Calculated properties

TiMnGa<sub>5</sub> in P4/mmm | r2SCAN meta-GGA | Ti 3d PDOS at E<sub>F</sub> (states/eV/Ti atom) 0.92 | Mn 3d PDOS at E<sub>F</sub> (states/eV/Mn atom) 0.69 | Ga 4s PDOS at E<sub>F</sub> (states/eV/Ga atom) 0.036 | Ga 4p PDOS at E<sub>F</sub> (states/eV/Ga atom) 0.17
Fe<sub>2</sub>SbSe<sub>3</sub> in Pm | r2SCAN meta-GGA | Fe 3d PDOS at E<sub>F</sub> (states/eV/Fe atom) 0.98 | Sb 5s PDOS at E<sub>F</sub> (states/eV/Sb atom) 0.033 | Sb 5p PDOS at E<sub>F</sub> (states/eV/Sb atom) 0.32 | Se 4p PDOS at E<sub>F</sub> (states/eV/Se atom) 0.28
Ca<sub>2</sub>RhO<sub>4</sub> in Pbam | r2SCAN meta-GGA | Ca 3d PDOS at E<sub>F</sub> (states/eV/Ca atom) 0.018 | Rh 4d PDOS at E<sub>F</sub> (states/eV/Rh atom) 0.82 | O 2p PDOS at E<sub>F</sub> (states/eV/O atom) 0.13
Dy<sub>2</sub>Re<sub>3</sub>Si<sub>5</sub> in P4/mnc | r2SCAN meta-GGA | Dy 5d PDOS at E<sub>F</sub> (states/eV/Dy atom) 0.36 | Re 5d PDOS at E<sub>F</sub> (states/eV/Re atom) 0.64 | Si 3p PDOS at E<sub>F</sub> (states/eV/Si atom) 0.13
Nb<sub>3</sub>Ir<sub>2</sub>In<sub>3</sub> in P-62m | r2SCAN meta-GGA | Nb 4d PDOS at E<sub>F</sub> (states/eV/Nb atom) 0.89 | Ir 5d PDOS at E<sub>F</sub> (states/eV/Ir atom) 0.35 | In 5s PDOS at E<sub>F</sub> (states/eV/In atom) 0.037 | In 5p PDOS at E<sub>F</sub> (states/eV/In atom) 0.20
La<sub>4</sub>InSb<sub>2</sub> in I-42d | r2SCAN+rVV10 | La 5d PDOS at E<sub>F</sub> (states/eV/La atom) 1.21 | La 4f PDOS at E<sub>F</sub> (states/eV/La atom) 0.088 | In 5s PDOS at E<sub>F</sub> (states/eV/In atom) 0.010 | In 5p PDOS at E<sub>F</sub> (states/eV/In atom) 0.26 | Sb 5s PDOS at E<sub>F</sub> (states/eV/Sb atom) 0.011 | Sb 5p PDOS at E<sub>F</sub> (states/eV/Sb atom) 0.090
TaMo<sub>3</sub> in Imma | r2SCAN meta-GGA | Ta 5d PDOS at E<sub>F</sub> (states/eV/Ta atom) 0.27 | Mo 4d PDOS at E<sub>F</sub> (states/eV/Mo atom) 0.34
FeInZrSe3 in Cmcm, #63 | r2SCAN meta-GGA | Fe 3d PDOS at E<sub>F</sub> (states/eV/Fe atom) 0.97 | In 5s PDOS at E<sub>F</sub> (states/eV/In atom) 0.015 | In 5p PDOS at E<sub>F</sub> (states/eV/In atom) 0.044 | Zr 4d PDOS at E<sub>F</sub> (states/eV/Zr atom) 0.20 | Se 4p PDOS at E<sub>F</sub> (states/eV/Se atom) 0.048
Sc<sub>5</sub>Zn<sub>4</sub>In in P4/mmm | r2SCAN meta-GGA | Sc 3d PDOS at E<sub>F</sub> (states/eV/Sc atom) 0.99 | Zn 3d PDOS at E<sub>F</sub> (states/eV/Zn atom) 0.018 | In 5s PDOS at E<sub>F</sub> (states/eV/In atom) 0.011 | In 5p PDOS at E<sub>F</sub> (states/eV/In atom) 0.18
Mg<sub>2</sub>Bi in P4/nmm | r2SCAN+rVV10 | Bi 6s PDOS at E<sub>F</sub> (states/eV/Bi atom) 0.049 | Bi 6p PDOS at E<sub>F</sub> (states/eV/Bi atom) 0.30
PtZn<sub>5</sub> in P-62m | r2SCAN meta-GGA | Pt 5d PDOS at E<sub>F</sub> (states/eV/Pt atom) 0.17 | Zn 3d PDOS at E<sub>F</sub> (states/eV/Zn atom) 0.007
IrZn2 in Pnma | r2SCAN meta-GGA | Ir 5d PDOS at E<sub>F</sub> (states/eV/Ir atom) 0.47 | Zn 3d PDOS at E<sub>F</sub> (states/eV/Zn atom) 0.013